zinc-blende SrO [F-43m] was studied in HSE06+BSE, where its EB of the lowest-lying direct exciton equals 0.692 eV, its first bright exciton energy EX equals 3.864 eV and its n at 589 nm including e–h interaction equals 2.004. Measurements on SrO (Fm-3m) find a refractive index of 1.87 (average index).

Within BEEF-vdW, Co4Al3Ge [P4/mmm] is found to have a lowest Γ-point phonon frequency excluding acoustic modes (imaginary reported as negative) of 94.18 cm-1.

Ba2TlVO6 [Fm-3m] was studied in SevenNet-l3i5 (machine-learned potential), where its V/N equals 14.6 Å³/atom.

HfTi4VN6 [P4/mmm] was studied in PET-OMAD-S (machine-learned potential), where its heat of formation equals -1.80 eV/atom.

TiZrNi2 [Amm2] was studied in HSE06, where its theoretical band-gap energy equals 0.00 eV.

Within HSE06, Al5N2As3 [R3m] (keeping the Ga5N2As3 lattice) is found to have a theoretical band-gap energy of 0.00 eV.

Within PBEsol, zinc-blende indium(III) phosphide [F-43m] (-1.5% (110) biaxial strain) is found to have a lowest Γ-point phonon frequency excluding acoustic modes (imaginary reported as negative) of 301.0 cm-1, an orientation-averaged phonon thermal conductivity at 300 K of 60.17 W/m-K and an average κL at 300 K (isotopically pure) of 60.80 W/m-K. As measured, unstrained InP (zincblende, F-43m) has a thermal conductivity of 70 W/(m K) (298 K).

Ga2Al2P3Bi [P3m1] was studied in GFN1-xTB (tight binding) (remark: without LO-TO splitting), where its top zone-centre optical mode equals 338 cm-1.